First-principles data

compound, case, functional, remark, ΔE‡ from the separately adsorbed reactants [eV]
the reaction C2H5* + O* → CH3CH* + OH* on Mo(321), -, RPBE//rev-vdW-DF2, -, 1.55
reaction Rh(EtCp)(CO)2* + H* → Rh(CO)2* + EtCpH* on Rh(111), EtCpH: 1-ethylcyclopentadiene, r²SCAN+rVV10//rev-vdW-DF2, "the same calculation in rev-vdW-DF2 missed its lab check; the path may rise further; only an estimate, as no saddle converged; the slab's lower magnetic state isn't used", 1.13
reaction Ti(Cp)* + H* → Ti* + CpH* on Si-terminated C54-TiSi2(111), -, RPBE//rev-vdW-DF2, "only an estimate, as no saddle converged", 2.27
step Ir(CH₂CHCHCH₂)* + O* ⟶ CH₂CHCHCH₂O* + Ir* on the Ir(211) slab, -, optB88-vdW//rev-vdW-DF2, "the same calculation in rev-vdW-DF2 missed its lab check; the saddle is only one stage's, and another may be higher; a much lower path may exist; DFT didn't follow the whole path", 2.82
surface reaction CH₂C* + O* ⟶ CHC* + OH* on the Ru(0001) slab, -, optB88-vdW//rev-vdW-DF2, the same calculation in rev-vdW-DF2 missed its lab check, 1.89